r²SCAN run on AlFe6Ti5 (#71) finished: permittivity at 633 nm (ε1) = 24, permittivity at 633 nm (ε2) = 32
r²SCAN run on Zn2Pd4Y3 (#12) finished: permittivity at 633 nm (ε1) = -6.5, permittivity at 633 nm (ε2) = 12
r²SCAN run on Au3Ge2Sb2 (#2) finished: permittivity at 633 nm (ε1) = -31, permittivity at 633 nm (ε2) = 21
r²SCAN run on Au2Ge3 (#194) finished: permittivity at 633 nm (ε1) = -21, permittivity at 633 nm (ε2) = 25
r²SCAN run on Pt3Co2 (#139) finished: permittivity at 633 nm (ε1) = -14, permittivity at 633 nm (ε2) = 27
r²SCAN run on Au5Mg4Ge (#123) finished: permittivity at 633 nm (ε1) = -25, permittivity at 633 nm (ε2) = 20
r²SCAN run on SnAuCu6 (#187) finished: permittivity at 633 nm (ε1) = -16, permittivity at 633 nm (ε2) = 9.2
r²SCAN run on SnAlZn11 (#12) finished: permittivity at 633 nm (ε1) = -46, permittivity at 633 nm (ε2) = 28
r²SCAN run on Y2NbPt4Ge3 (P-4m2) finished: permittivity at 633 nm (ε1) = 8.2, permittivity at 633 nm (ε2) = 15
r²SCAN run on Pt4Ni2Mo3 (#12) finished: permittivity at 633 nm (ε1) = 3.8, permittivity at 633 nm (ε2) = 43
r²SCAN run on In5Pd2La4 (#10) finished: permittivity at 633 nm (ε1) = -4.8, permittivity at 633 nm (ε2) = 16
r²SCAN run on Al6Ga3Co2Ba (#191) finished: permittivity at 633 nm (ε1) = -0.46, permittivity at 633 nm (ε2) = 29